{"compound": "K6Br5Cl", "space_group": "C2/m", "method": "r2SCAN+rVV10", "mean electron effective mass [electron masses]": 0.40}
{"compound": "Rb2C6O4Br2·2H2O", "space_group": "P21/c", "method": "r2SCAN+rVV10", "field gradient Vzz (Rb) [×10²¹ V/m²]": 3.08, "field gradient's asymmetry (Rb)": 0.71, "quadrupole coupling size (Rb) [MHz]": 9.93, "highest NQR line (Rb) [MHz]": 5.36, "field gradient Vzz (Br) [×10²¹ V/m²]": 73.7, "field gradient's asymmetry (Br)": 0.07}
{"compound": "W2YNaO8", "space_group": "I-4", "method": "DFT-r2SCAN", "field gradient Vzz (Na) [×10²¹ V/m²]": -0.33, "field gradient's asymmetry (Na)": 0.00, "quadrupole coupling size (Na) [MHz]": 0.840, "highest NQR line (Na) [MHz]": 0.420, "field gradient Vzz (Y) [×10²¹ V/m²]": -3.57, "field gradient's asymmetry (Y)": 0.00}
{"compound": "Ru2Ba4Na2O11", "space_group": "Amm2", "method": "DFT-HSE06", "calculated least direct gap [eV]": 1.35}